Calculations on the (Hf_Al–V_O) defect complex in sapphire (aluminium oxide) (charge -1, spin 1, about C1 symmetry, nucleus: O with 4 Al at 1.86 to 1.98 Å, 3.23 Å from the atom with the most spin) with PBEsol on HSE06 geometries (remark: the ground state is unsure) yield an a_iso(¹⁷O) of -35.7 MHz, an A_dip(¹⁷O) (A∥ = A_iso + 2A_dip) of -2.74 MHz, a ¹⁷O quadrupole coupling constant of 2.26 MHz and a N↑ − N↓ in the atom's Voronoi cell of 0.064 electrons.